pristine Pt(111), surface Pt atom (bonded to 9 Pt, and to C of the adsorbate; 0.2 Å above the adsorbate-free surface's top heavy atom) beside intact adsorbed pyridine, coverage 0.94 per nm² by r2SCAN ΔSCF on r2SCAN+rVV10 geometries (remark: its lab check passed, but had no case like this) => binding energy of the Pt 4f7/2 photoemission line (zero at the Fermi level, calibrated using one measured line) 71.31 eV, Pt 4f7/2 binding energy shift relative to the substrate peak 0.24 eV, initial-state contribution to the substrate-referenced platinum 4f7/2 binding-energy shift -0.12 eV, final-state (screening) contribution to the Pt 4f7/2 binding energy shift from the substrate line 0.36 eV